Calculated properties

At the r2SCAN meta-GGA level, monoclinic Sr<sub>4</sub>CdCuP<sub>2</sub>As<sub>2</sub> (space group Pm) shows an average distance from the Cu site to its 3 nearest neighbors of 2.378 Å.